DFT-PBEsol predicts that KReF6 (R-3m) has a formation energy per atom of -2.38 eV/atom.

SevenNet-0 (machine-learned potential) gives BeMn₃Te₄ (P4̄m2, no. 115) (remark: not the ground state) a bulk elastic modulus of 42 GPa.

TM gives NbW₃S₅Te₃ (P3m1, no. 156) (under biaxial strain of +3% in the (0001) plane) a N(E) within ~0.4 eV of EF of 0.258 states/eV per atom.

vdW-DF-C09 gives PtSCl₂ (P1̄, no. 2) (under biaxial strain of +2.4% in the (100) plane) a calculated minimum direct energy gap of 1.380 eV.

DFT-r2SCAN predicts that Ag7Ga3 (C2/m) has a formation energy per atom of 0.02 eV/atom.

WC gives AgNiSn (F-43m) a N(E) within ~0.2 eV of EF of 0.521 states/eV per atom and an average Fermi velocity of 8.315 10⁵ m/s.

HSE06+D3 gives C6Cl2N2S4 (P21/c) (+2.4% biaxial strain in the (001) plane, other dimensions held) a mean nearest-neighbour distance of 1.481 Å, a smallest first-neighbour distance of chlorine of 1.703 Å and a longest Cl–X distance (X = first-shell neighbor) of 1.703 Å.

DFT-PBEsol gives Hf2VS2Se4 (P-3m1) a N(E) within ~0.2 eV of EF of 0.235 states/eV per atom, a DOS spin polarization near EF of 76.11 % and a largest local spin magnetic moment μ_spin of 1.503 μ_B.